When substitutional Cd on the In site (Cd(In)) in AsIn (charge -1) is calculated with GGA-PBEsol (remark: the host's gap nearly or wholly closes in this functional), the Cd–As bond-stretching stiffness for each of the 4 As atoms closest to Cd is 4.3 eV/Å².